Calculated properties

Within r2SCAN+rVV10 shifted to the HSE06 gap, Tl3Y2PuTe6 (C2/m) is found to have a long-wavelength index of refraction of 2.92, a high-frequency relative permittivity of 8.52, an index of refraction at 589 nm of 3.21, a Δn(λ → ∞) of 0.025, an optical anisotropy Δn (589 nm) of 0.072 and a photon energy at which the direct absorption coefficient reaches 1 μm⁻¹ of 1.48 eV.
Within r²SCAN, V12RhSi3 (Pmmm, No. 47) is found to have a mean atoms-in-molecules (AIM) basin volume for V of 11.2 Å^3, a mean atoms-in-molecules (AIM) basin volume for Rh of 19.8 Å^3 and a mean atoms-in-molecules (AIM) basin volume for Si of 17.7 Å^3.
Within r2SCAN+rVV10, Sr3AsP (C2/c, No. 15) is found to have a phosphorus electric field gradient (V_zz) of 2.25 ×10²¹ V/m² and an EFG asymmetry parameter η at the P site of 0.49.
Sr2RuGaN (P4/mmm) was studied in r²SCAN, where its mean atoms-in-molecules (AIM) basin volume for Sr equals 18.7 Å^3, its mean atoms-in-molecules (AIM) basin volume for Ru equals 26.4 Å^3, its mean atoms-in-molecules (AIM) basin volume for Ga equals 32.9 Å^3 and its mean atoms-in-molecules (AIM) basin volume for N equals 13.1 Å^3.
Within r²SCAN, TbBO3 (Ama2, No. 40) is found to have a CBM effective mass of 0.54 m_e.
Within r2SCAN+U shifted to the HSE06 gap, InCrUO6 (P-31c, No. 163) is found to have a n_o(589 nm) of 2.37 and a n (E ∥ c, λ = 589 nm) of 2.36.
Within r2SCAN shifted to the HSE06 gap, BaV2SiO8 (C2/m) is found to have a refractive index at 589 nm for light polarized at 11° to a of 1.96, a refractive index n along [010] at λ = 589 nm of 1.98 and a RI at 589 nm (15° from the c axis) of 2.03.
AgTiF5 (C2/c, No. 15) was studied in r²SCAN, where its D_calc equals 3.93 g/cm³.
Ca2In2O5 (Ima2, No. 46) was studied in HSE, where its theoretical E_g (direct) equals 2.38 eV and its theoretical E_gap with SO coupling equals 2.38 eV.
MgRh2IrO6 (R3, No. 146) was studied in r²SCAN, where its shear modulus equals 90.2 GPa, its Young's modulus equals 238 GPa, its Poisson's coefficient ν equals 0.32, its D_calc equals 8.17 g/cm³, its incompressibility K equals 217 GPa and its universal anisotropy index (5G_V/G_R + K_V/K_R − 6) equals 0.70.
Within r²SCAN, Ti4PdZn (P4/mmm, No. 123) is found to have a worst-axis ρ_0λ of 21.6 ×10⁻¹⁶ Ω m².
Li2MgPdF6 (P1, No. 1) was studied in r2SCAN shifted to the HSE06 gap, where its photon energy at which the direct absorption coefficient reaches 1 μm⁻¹ equals 3.72 eV, its theoretical offset of the absorption onset above the band gap equals 0.06 eV, its photon energy at which the direct absorption coefficient reaches 10 μm⁻¹ equals 6.16 eV, its α_dir(589 nm) equals 0.00 per μm and its maximum theoretical PV efficiency for a 0.5-micrometer-thick absorber (direct absorption only) equals 0.4 %.
Rb2LiYCl6 (Fm-3m, No. 225) was studied in r2SCAN+rVV10, where its mean atoms-in-molecules (AIM) basin volume for Rb equals 28.8 Å^3, its mean atoms-in-molecules (AIM) basin volume for Li equals 3.5 Å^3, its mean atoms-in-molecules (AIM) basin volume for Y equals 13.4 Å^3 and its mean atoms-in-molecules (AIM) basin volume for Cl equals 32.4 Å^3.
Within r2SCAN+U, Mn12O7F17 (P1) is found to have a Pugh ratio (K/G) of 2.66, a longitudinal sound velocity v_L of 5.97 km s⁻¹, a shear wave velocity of 2.99 km s⁻¹, an average acoustic velocity of 3.36 km s⁻¹, a θ_Debye of 441 K and a lower limit of lattice thermal conductivity of 1.3 W/(m·K).
ZrTa6C3S6 (C2/m, No. 12) was studied in HSE, where its theoretical E_gap with SO coupling equals 0.00 eV.
AcHI (R-3m) was studied in r2SCAN+rVV10, where its actinium electric field gradient (V_zz) equals 0.61 ×10²¹ V/m², its EFG asymmetry parameter η at the Ac site equals 0.00, its hydrogen electric field gradient (V_zz) equals 0.02 ×10²¹ V/m², its iodine electric field gradient (V_zz) equals 4.65 ×10²¹ V/m², its EFG asymmetry parameter η at the I site equals 0.00 and its magnitude of the I quadrupole coupling constant equals 77.4 MHz.
Within r²SCAN, GaOF (P21/c) is found to have an electron effective mass m_e* at 2° to [101] of 0.34 m_e and an electron mass transverse to that direction of 0.37 m_e.
Cs2Pd3Se4 (Fmmm, No. 69) was studied in r2SCAN + spin-orbit coupling, where its r2SCAN E_g w/ SOC equals 1.21 eV.
K2BaHg2Se4 (C2/m, No. 12) was studied in r2SCAN+rVV10, where its energy offset between the first and second valence bands equals 0.09 eV.
Within r²SCAN, Ca4Ag3Si (R-3m, No. 166) is found to have a hyperbolic bandwidth of 0.00 eV and a mean imaginary dielectric constant ε₂ due to interband transitions at wavelengths of 800 to 2500 nm of 28.
Within r2SCAN+U+rVV10, K3CaCr2Cl9 (P-3m1, No. 164) is found to have a calcium electric field gradient (V_zz) of -0.52 ×10²¹ V/m², an EFG asymmetry parameter η at the Ca site of 0.00, a magnitude of the Ca quadrupole coupling constant of 0.509 MHz, a highest ν_NQR(Ca) of 0.109 MHz, a chromium electric field gradient (V_zz) of 0.07 ×10²¹ V/m² and an EFG asymmetry parameter η at the Cr site of 0.00.
HfPd3Ga2 (P-3m1, No. 164) was studied in r²SCAN, where its ε_2 at 0.5 eV excluding the intraband (Drude) term equals 63, its ε_2 at 0.75 eV excluding the intraband (Drude) term equals 32, its ε_2 at 1 eV excluding the intraband (Drude) term equals 27, its ε_2 at 1.25 eV excluding the intraband (Drude) term equals 22, its ε_2 at 1.5 eV excluding the intraband (Drude) term equals 20 and its ε_2 at 2 eV excluding the intraband (Drude) term equals 13.
Ca7Ag3N2 (Cmmm) was studied in r²SCAN, where its Ca 3d partial density of states at the Fermi level per eV per Ca atom equals 0.45, its Ag 4d partial density of states at the Fermi level per eV per Ag atom equals 0.025 and its N 2p partial density of states at the Fermi level per eV per N atom equals 0.14.
Within r²SCAN, Y3Co2In3 (Amm2) is found to have an Y 4d partial density of states at the Fermi level per eV per Y atom of 0.58, a Co 3d partial density of states at the Fermi level per eV per Co atom of 0.56, an In 5s partial density of states at the Fermi level per eV per In atom of 0.030 and an In 5p partial density of states at the Fermi level per eV per In atom of 0.47.
Within r2SCAN+U+rVV10, FeI3Br4 (Imm2) is found to have a V/N of 39.9 Å^3/atom.
Within HSE, ordered Ba0.25Sr0.75CoO3 (P1, No. 1) is found to have a theoretical E_g (direct) of 2.85 eV.
ErReB4 (Pbam, No. 55) was studied in r²SCAN, where its lightness in the CIE L*a*b* color space equals 72, its CIELAB a* (+ red, − green) equals -1, its CIE b* equals 2 and its C* value in CIELAB color space equals 2.
Sc5Al2Sn (I4/mcm, No. 140) was studied in r²SCAN, where its occupation n_3d per Sc atom equals 1.8, its scandium 3d band centre (filled states only, Fermi level at zero) equals -1.28 eV, its occupation n_3p per Al atom equals 2.7, its aluminum 3p band centre (filled states only, Fermi level at zero) equals -1.86 eV, its occupation n_5s per Sn atom equals 1.4 and its tin 5s band centre (filled states only, Fermi level at zero) equals -7.73 eV.
Within r²SCAN, Ni2PdSb (Pmmn) is found to have a shortest Ni–Sb bond length of 2.58 Å and a shortest Ni–Pd bond length of 2.64 Å.
Y3Mn3S8 (R-3m, No. 166) was studied in r²SCAN, where its V/N equals 23.1 Å^3/atom.
Within r²SCAN, Cs4PbU3O12 (Im-3m) is found to have an energy offset between the first and second valence bands of 0.00 eV.
Rb3PdH5 (P4/mbm, No. 127) was studied in r2SCAN shifted to the HSE06 gap, where its n_o(589 nm) equals 1.80 and its n (E ∥ c, λ = 589 nm) equals 1.83.